Y3O3S (R-3, rhombohedral), n-type carriers by r²SCAN+SOC (remark: The undoped crystal's own electrons and holes change the coefficient by 10 μV/K or more up to 10¹⁸ per cm³ at 900 K, and the second set's often at heavier doping and lower temperature too. Those values hang on the gap, and on giving electrons and holes the same relaxation time. r2SCAN usually makes a gap too narrow. HSE06 gives these bands a gap of 1.39 eV) => Seebeck coefficient at 300 K (doping 1e+18 per cm³) -452 μV/K, Seebeck coefficient at 300 K (doping 1e+19 per cm³) -263 μV/K, Seebeck coefficient at 300 K (doping 1e+20 per cm³) -124 μV/K, Seebeck coefficient at 300 K (doping 1e+21 per cm³) -34 μV/K